According to SG4, a neutral N vacancy (site 1 of 3) in Hf3CN2 in P4/mmm (48-atom cell) has a near-Fermi-level density of states (DOS, window half-width ≈ 0.4 eV) of 0.260 states/eV per atom.

According to r2SCAN, Sc-site W (W_Sc) (8-fold site) in Sc3NiC4 in Immm (site fraction 1/12) has a near-Fermi-level density of states (DOS, window half-width ≈ 0.4 eV) of 0.331 states/eV per atom.

According to HSE06, a neutral Cs monovacancy (V_Cs) in CsCdCl2Br in P4/mmm (40-atom supercell, referenced to the pure elements) (remark: doubtful: it includes the strain energy of another functional's geometry) has a defect formation energy of 5.9 eV.

According to MACE-MPA-0 (machine-learned potential), As-site Ga (Ga_As) in ZrNi5As in P4/mmm (site fraction 1/4) has an energy of substitution of 0.5 eV.

At the r2SCAN level, a neutral Mo-on-Al antisite (Mo_Al) (14-fold site) in V2Mo2Al3 in R-3m (calculated in a cell of 28 atoms) shows a maximum host-atom displacement Δr_max of 0.052 Å.

At the PBEsol level, Cu-site Zn (Zn_Cu) (site 3 of 3) in Y2Cu4SnGe3 in C222 (site fraction 1/12) shows a near-Fermi-level density of states (DOS, window half-width ≈ 0.4 eV) of 0.311 states/eV per atom.

According to r2SCAN+SOC, NbTi2C3 (11-20) in P-3m1 (9.2-Å-thick slab) has a near-Fermi-level density of states (DOS, window half-width ≈ 0.2 eV) of 0.366 states/eV per atom.

At the PBEsol level, Sn-site Cd (Cd_Sn) (next to 3 Cu and 3 Ni) in Ni2AuCuSn4 in P-3m1 (site fraction 1/16) shows a near-Fermi-level density of states (DOS, window half-width ≈ 0.4 eV) of 0.457 states/eV per atom.

According to HSE12, FePt4 in I4/m has a calculated Eg of 0.0 eV.

According to r2SCAN, a neutral Y monovacancy (V_Y) (18-fold site) in Y3Cu9Al2 in C2/m (28-atom supercell, referenced to the pure elements) has a defect formation energy of 3.6 eV.

At the r2SCAN+rVV10 level, a neutral Ag monovacancy (V_Ag) in NiAgIn4 in P4/mmm (24-atom supercell, referenced to the pure elements) shows a defect formation energy of 0.6 eV.

Measurements on La2O3 (P-3m1) find an electron affinity of 1.9 eV. According to r2SCAN+D3(BJ)-ATM+SOC, hexagonal La2O3 (10-11) in P-3m1 (5.9-Å-thick slab) has an electron affinity χ of 0.9 eV.

At the rev-vdW-DF2 level, Pt2Te3 in R-3m shows a near-Fermi-level density of states (DOS, window half-width ≈ 0.4 eV) of 0.324 states/eV per atom.

At the PBEsol level, CsCNSe (010) in Pnma (9.5-Å-thick slab) shows a surface formation energy of 0.1 J m-2.

At the HSE06 level, the (101) surface of BaCaAsF in P4/nmm (8.4 Å film) (remark: doubtful: the cells may differ in a second way, such as a distortion that only some of them made, so their differences needn't come from the stated change) shows an electron affinity χ of 1.8 eV.

At the r2SCAN+SOC level, Al-site Ga (Ga_Al) in Nb6WAl in Pm-3 (site fraction 1/4) shows a near-Fermi-level density of states (DOS, window half-width ≈ 0.4 eV) of 0.796 states/eV per atom.